1. NiNb2Si2 in C2/m: HSE06 hybrid DFT density of states within about 0.4 eV of the Fermi level 0.225 states/eV per atom, shear modulus (Hill average) 138.3 GPa, Young's modulus (Hill average) 343.0 GPa, Poisson's ratio (Hill average) 0.240, longitudinal speed of sound in a polycrystal 7.532 km/s, transverse speed of sound in a polycrystal 4.406 km/s
2. Al2ZrSi in I4/mmm, tin at the aluminum position, site fraction 1/18: r2SCAN meta-GGA density of states within about 0.4 eV of the Fermi level 0.350 states/eV per atom